r²SCAN+D3(BJ)-ATM predicts that Ge2 La2 O1 Y2 (100) (I4/mmm, no. 139) (film 11.3 angstroms in thickness) has a density of states within about 0.2 eV of the Fermi level of 0.876 states/eV per atom.

PBEsol predicts that Ta4Mo3 (R3m) has a bulk modulus of 238 GPa.